Computed values

H-passivated Si(110) (one H per top-layer Si), one impact of a neutral 25 eV Ar atom, incident along the surface normal, aim point 0.1 Å from the topmost Si, trajectory 0.91 Å from H (1.2 Å above the top) and 0.10 Å from a top Si, T = 0 K, depth measured down from the topmost host atom (negative above)
functional: r2SCAN molecular dynamics
remark: one trajectory, not a mean
projectile depth d(t = 58.4 fs): -0.92 Å
projectile depth d(t = 92 fs): -1.07 Å
projectile depth d(t = 153.1 fs): -1.50 Å
projectile depth d(t = 189.8 fs): -1.82 Å
projectile depth d(t = 227.1 fs): -2.29 Å
projectile depth d(t = 292.1 fs): -3.42 Å